Computed values

2H-tungsten diselenide, tungsten monovacancy complexed with the hydrogen interstitial, 2H polytype, experimental lattice constants, charge state -1 / r2SCAN (remark: such values missed their lab check, which had only other elements; the ground state's spin is unsure) / initial-state chemical shift of the selenium 3d binding energy for one atom 2.3 Å from the centre of the defect, referenced to the perfect lattice -1.06 eV / mean initial-state Se 3d binding energy shift of 3 atoms at 2.4 Å from the defect centre, relative to the pristine crystal -1.08 eV / mean initial-state W 4f binding energy shift of 2 atoms at 2.5 Å from the defect centre, relative to the pristine crystal -0.26 eV / initial-state Se 3d core-level binding energy shift relative to the pristine crystal, averaged over 2 atoms at 3.4 Å from the defect center (lower value of 2 inequivalent site types at that distance) -1.07 eV / Se 3d BE(defective) − BE(pristine), initial state only, 2-atom mean for the higher-valued of 2 kinds of site at 3.4 Å from the defect centre -0.24 eV / mean initial-state W 4f binding energy shift of 2 atoms at 3.4 Å from the defect centre, relative to the pristine crystal -0.11 eV